Computed values

initially bare Al(100), after adsorbing 0.8 Br per nm², removal of one surface atom as Al(g), 1.27 nm² cell by r²SCAN+rVV10 (remark: not checked against measurements; an upper bound) => lowest removal energy found among the sites, with any ligands supplied by the surface 3.95 eV
S-covered Si(100) at 0.8 S atoms/nm², starting from the clean p(2×2) buckled-dimer surface, removal of one surface atom as SiS(g), in-plane supercell area: 1.18 nm2 by r²SCAN+rVV10 (remark: not checked against measurements; an upper bound) => lowest removal energy found among the sites, with any ligands supplied by the surface 4.84 eV
diamond(100)-(2×1), with one H on each dimer atom, after replacing 15.8 H per nm² by F, removal of one surface atom as CF4(g), in-plane supercell area: 1.01 nm2 by r²SCAN+rVV10 (remark: not checked against measurements; an upper bound) => lowest removal energy found among the sites, with any ligands supplied by the surface 7.11 eV
N-covered Ge(100) at 9.4 N atoms/nm², starting from the clean p(2×2) buckled-dimer surface, removal of one surface atom as Ge(g), in-plane supercell area: 1.28 nm2 by rev-vdW-DF2//r²SCAN+rVV10 (remark: not checked against measurements; a rebuilt layer, which a real surface needn't reach; an upper bound) => lowest removal energy found among the sites, with any ligands supplied by the surface 5.41 eV
initially bare W(110), after adsorbing 3.5 I per nm², removal of one surface atom as W(g), 0.85 nm² cell by r²SCAN+rVV10 (remark: not checked against measurements; an upper bound) => lowest removal energy found among the sites, with any ligands supplied by the surface 9.75 eV
initially clean, siloxane-terminated α-quartz SiO2(0001) with 1.4 O/nm² replaced by F (2 F per O), removal of one surface atom as SiF4(g), in-plane supercell area: 1.44 nm2 by rev-vdW-DF2//r²SCAN+rVV10 (remark: not checked against measurements; an upper bound) => lowest removal energy found among the sites, with any ligands supplied by the surface 5.55 eV
initially bare GaN(10-10) with 6.1 N per nm² removed and 3 F put in place of each, removal of one surface atom as GaF3(g), in-plane supercell area: 0.99 nm2 by HSE06//r²SCAN+rVV10 (remark: not checked against measurements; a rebuilt layer, which a real surface needn't reach; an upper bound) => lowest removal energy found among the sites, with any ligands supplied by the surface 1.34 eV
initially bare 4H-SiC(11-20), after adsorbing 14.9 S per nm², removal of one surface atom as SiS(g), 1.07 nm² cell by HSE06//r²SCAN+rVV10 (remark: not checked against measurements; a rebuilt layer, which a real surface needn't reach; an upper bound) => lowest removal energy found among the sites, with any ligands supplied by the surface 4.57 eV
F-covered Au(100) at a coverage of 23.8 F atoms/nm², starting from the clean surface, removal of one surface atom as AuF(g), in-plane supercell area: 1.34 nm2 by r²SCAN+rVV10 (remark: not checked against measurements; a rebuilt layer, which a real surface needn't reach; an upper bound) => lowest removal energy found among the sites, with any ligands supplied by the surface 3.36 eV
initially bare (111)-oriented Cu2O after a surface uptake of 7.3 × 10¹⁴ HCl/cm², removal of one surface atom as CuCl(g), in-plane supercell area: 1.24 nm2 by r²SCAN+rVV10 (remark: not checked against measurements; a rebuilt layer, which a real surface needn't reach; an upper bound) => lowest removal energy found among the sites, with any ligands supplied by the surface 2.88 eV
surface formed by adsorbing HBr on bare rutile SnO2(110) at an areal density of 2.3 nm⁻², removal of one surface atom as H2O(g), in-plane supercell area: 1.29 nm2 by rev-vdW-DF2//r²SCAN+rVV10 (remark: not checked against measurements; an upper bound; sensitive to the slab's thickness) => lowest removal energy found among the sites, with any ligands supplied by the surface 3.34 eV
initially bare bixbyite Y2O3(111), after replacing 1.5 O per nm² by 2 Br each, removal of one surface atom as YBr3(g), 1.94 nm² cell by RPBE//r²SCAN+rVV10 (remark: not checked against measurements; an upper bound) => lowest removal energy found among the sites, with any ligands supplied by the surface 5.24 eV
F-covered Ru(10-10) at a coverage of 26.2 F atoms/nm², starting from the clean surface, removal of one surface atom as RuF4(g), in-plane supercell area: 0.92 nm2 by r²SCAN+rVV10 (remark: not checked against measurements; a rebuilt layer, which a real surface needn't reach; an upper bound; its electronic state is in doubt) => lowest removal energy found among the sites, with any ligands supplied by the surface 2.70 eV
GaAs(110) surface carrying 5.9 adsorbed fluorine atoms per nm², with no adsorbates beforehand, removal of one surface atom as AsF3(g), in-plane supercell area: 1.35 nm2 by HSE06//r²SCAN+rVV10 (remark: not checked against measurements; a rebuilt layer, which a real surface needn't reach; an upper bound) => lowest removal energy found among the sites, with any ligands supplied by the surface 3.93 eV
F-covered Ir(100) at a coverage of 27.2 F atoms/nm², starting from the clean surface, removal of one surface atom as IrF6(g), in-plane supercell area: 1.18 nm2 by r²SCAN+rVV10 (remark: not checked against measurements; a rebuilt layer, which a real surface needn't reach; an upper bound) => lowest removal energy found among the sites, with any ligands supplied by the surface 2.16 eV